Calculated properties

## TaTi5Fe2 [P-4m2]
MACE-MPA-0 (machine-learned potential) results
Debye characteristic temperature from elastic data: 272.6 K

## SrAgAuSiTe3Se [P1]
r²SCAN results
Debye characteristic temperature from elastic data: 117.4 K

## Cs5CuAs2 [R-3m]
PBEsol results
Debye characteristic temperature from elastic data: 114.1 K

## BaHfAs2 [C2/m]
r²SCAN results
Debye characteristic temperature from elastic data: 270.9 K

## AgCu2Al [Pmmn]
PBEsol results
Debye characteristic temperature from elastic data: 321.2 K

## Fe2Co3Si3 [Amm2]
PET-OMat-S (machine-learned potential) results
Debye characteristic temperature from elastic data: 536.5 K

## La3BiTe2 [C2/m]
r²SCAN results
Debye characteristic temperature from elastic data: 203.9 K

## NaSr2Pb2B3N6 [Fmmm]
PET-OMAD-S (machine-learned potential) results
Debye characteristic temperature from elastic data: 400.8 K